Computed values

At the r2SCAN+rVV10 level, the band of the O-H stretch of weakly hydrogen-bonded OH bonded to Si (one mode per cell) at the reacting site after the step O-H* + O-MoOCl3* → (O)2MoOCl2* + HCl (earlier: MoOCl4 binds at O-H and loses Cl as HCl) on amorphous SiO2 surface carrying 4.1 × 10¹⁴ OH/cm² (1.5 nm² surface cell) (remark: one small patch, and a learned potential made the glass; the product may have lower forms) shows a bond length averaged over the stretching bonds of 0.972 Å, a Cartesian IFC between the bonded atoms in the bond direction of 44.4 eV/Å² and a H-bond length d(H···Cl) of 2.32 Å.